DFT results

RbAlTe$_{2}$ [I4/mcm], at the lattice parameters of KAlTe$_{2}$ by evGW@r2SCAN -> computed E$_{g}$^dir 3.536 eV
KBeSb [P$\bar{6}$m2] by PBEsol -> computed E$_{g}$^dir 1.165 eV
MgCdSe$_{2}$ [P$\bar{4}$m2] by LAK -> computed E$_{g}$^dir 2.260 eV
In$_{2}$AlGaP$_{2}$Sb$_{2}$ [Cm], -0.8% isotropic strain within the (010) plane by TPSSh -> computed E$_{g}$^dir 1.062 eV
Al$_{4}$PAs$_{3}$ [R3m], -1% isotropic strain within the (0001) plane by r²SCAN -> computed E$_{g}$^dir 2.581 eV
InGaY$_{2}$N$_{4}$ [R3m], ε_[11$\bar{2}$0] = +3.6%, uniaxial by r²SCAN -> computed E$_{g}$^dir 0.998 eV
In$_{2}$GaAl$_{2}$N$_{5}$ [R3m] by HSE06 -> computed E$_{g}$^dir 1.935 eV
Ba$_{2}$MgSeO$_{6}$ [Fm$\bar{3}$m] by HSEsol+SOC -> computed E$_{g}$^dir 2.807 eV
KSe [P-6m2], on the lattice of RbSe by r²SCAN -> computed E$_{g}$^dir 1.480 eV
Ga$_{2}$Sb$_{2}$Te$_{5}$Se [Cm] by HSE06+D3(BJ) -> computed E$_{g}$^dir 0.947 eV, reciprocal of the direction-averaged inverse hole effective mass 0.473 m_0
Hf$_{2}$SnTiO$_{8}$ [Cmm2] by LDA+U -> computed E$_{g}$^dir 2.480 eV
Mg$_{3}$HgS$_{4}$ [Cmmm], shear strain of +1.8% between the [100] and [010] directions by HISS -> computed E$_{g}$^dir 1.588 eV, ΔE vs. the undeformed cell 0.912 meV/atom, shear component of the stress tensor 0.881 GPa